Crystal  System  Theory  Remark  Mean nearest-neighbor distance of Mo [Å]  Shortest nearest-neighbor distance of Mo [Å]  Longest nearest-neighbor distance of Mo [Å]  Displacement of Mo from the lattice site [Å]  Magnetic moment per dopant [μB]  Mean nearest-neighbor distance of the replaced atom in the undoped host [Å]
MgZnO2 (Pmc21) with Mo replacing 6.25% of the Zn atoms, i.e. 1.3×10²¹ Mo atoms per cm³  ordered alloy, periodic array of neutral dopants, at the undoped r2SCAN lattice, site symmetry 1  r2SCAN  not checked against measurements; another form is close in energy, and other methods may prefer it  2.119  2.014  2.291  0.35  3.93  1.982